Computed values

| Crystal | Theory | Total energy with respect to the Pbca structure [meV/atom] |
|---|---|---|
| cubic HfO2 | revPBE | 91.64 |
| O2Ti(B) | LDA | 8.83 |